| crystal | symmetry | method | result |
|---|---|---|---|
| Ra2NCl | R-3m | r2SCAN+rVV10 | Vzz at the Cl nucleus 1.26 ×10²¹ V/m²; quadrupole asymmetry parameter for chlorine 0.00; magnitude of e²qQ/h at the Cl site 2.49 MHz; frequency of the uppermost Cl NQR line 1.24 MHz |
| Mn3Mg2O8 | R3m | r2SCAN+U | Vzz at the Mn nucleus 6.25 ×10²¹ V/m²; quadrupole asymmetry parameter for manganese 0.23; magnitude of e²qQ/h at the Mn site 49.8 MHz; frequency of the uppermost Mn NQR line 14.8 MHz |
| LiICl6 | C2/m | r2SCAN+rVV10 | Vzz at the Li nucleus 0.132 ×10²¹ V/m²; quadrupole asymmetry parameter for lithium 0.07; magnitude of e²qQ/h at the Li site 0.128 MHz; frequency of the uppermost Li NQR line 0.064 MHz; Vzz at the I nucleus -1.98 ×10²¹ V/m²; quadrupole asymmetry parameter for iodine 0.46 |
| Al3PtCa3Si2 | P-62m | r2SCAN | Vzz at the Ca nucleus -0.51 ×10²¹ V/m²; quadrupole asymmetry parameter for calcium 0.95; magnitude of e²qQ/h at the Ca site 0.504 MHz; frequency of the uppermost Ca NQR line 0.098 MHz; Vzz at the Al nucleus -1.82 ×10²¹ V/m²; quadrupole asymmetry parameter for aluminum 0.50 |